Simulation summary

1. monoclinic Ru₃ErBa₄O₁₂ (No. 8), (010) face, outermost layer half a layer of O, subsurface half a layer of O and Ba₄ErRu₃O₄: r2SCAN meta-GGA (remark: 4f levels left out) azimuthally averaged tensile surface stress -0.3 N/m